{"formula": "rhombohedral Ag1 Au2 Zn1(11-20)", "sg": "R-3m", "case": "slab thickness = 4.3 Å", "xc": "r²SCAN", "work function [eV]": 4.49}
{"formula": "ErAgW2O8", "sg": "C2/m", "xc": "r²SCAN", "remark": "doubtful: the cell isn't fully relaxed", "largest spin moment on one atom [μB]": 2.919}
{"formula": "trigonal Co2 Fe7(0001)", "sg": "P-3m1", "case": "slab thickness = 7.3 Å", "xc": "r2SCAN+rVV10", "surface energy [J/m²]": 3.45}
{"formula": "ZnMoF6", "case": "sheet", "xc": "GGA-PBEsol", "electron affinity [eV]": 5.81}
{"formula": "monoclinic C4 F4 N4 S3 Se1 Sn4", "sg": "Pm", "xc": "optPBE-vdW", "volume [Å³ per atom]": 20.7}
{"formula": "orthorhombic C1 Hf2 N5 Zr4", "sg": "Pmmm", "case": "C_N[0] defect (site 2 of 3), relative to the pure elements, supercell of 48 atoms", "xc": "r²SCAN", "formation energy [eV]": 1.44}
{"formula": "orthorhombic CuGeO3", "case": "Zn_Ge defect, 1 out of 8", "xc": "r2SCAN+D3(BJ)", "remark": "not the ground state", "net spin moment of the cell [μB]": 6, "largest spin moment on one atom [μB]": 0.684}
{"formula": "TaCo2Ni", "sg": "I-4m2", "xc": "GGA-PBEsol", "calculated band gap [eV]": 0.00}
{"formula": "NiSeS", "sg": "R-3m", "case": "sheet, 2 layers", "xc": "rVV10", "work function [eV]": 5.18}
{"formula": "cubic Mg1 Ni4 Sb1", "sg": "F-43m", "xc": "r²SCAN", "density of states within about 0.4 eV of the Fermi level [states/eV per atom]": 0.941}
{"formula": "orthorhombic Cd3 Pb1 S1 Se3", "sg": "Pmm2", "xc": "DD-r2SCANH", "calculated widest gap near the Fermi level [eV]": 1.887, "calculated gap between filled and empty levels [eV]": 1.887}
{"formula": "tetragonal Al2 As7 Ga2 In3", "sg": "I-4m2", "case": "V_As[0] defect (next to 2 Al and 2 In), relative to the pure elements, supercell of 28 atoms", "xc": "GGA-PBEsol", "formation energy [eV]": 2.76}
{"formula": "monoclinic Fe2 Nb1 Te3", "sg": "P21/m", "case": "two-dimensional structure, 2L", "xc": "HSE", "net magnetic moment [μB per atom]": 0.80}
{"formula": "SrAg2InGa", "sg": "Imm2", "case": "(010) surface, 6.7 Å film", "xc": "vdW-DF-C09", "remark": "doubtful: it includes the strain energy of another functional's geometry", "surface energy [J/m²]": 1.06}
{"formula": "rhombohedral ordered AlP0.4As0.2Sb0.4", "sg": "R3m", "xc": "r²SCAN", "mean electron effective mass [electron masses]": 0.35}
{"formula": "tetragonal Ac1 Cl1 O1", "sg": "P4/nmm", "case": "V_Cl[0] defect, relative to the pure elements, supercell of 24 atoms", "xc": "r2SCAN-L", "formation energy [eV]": 4.60}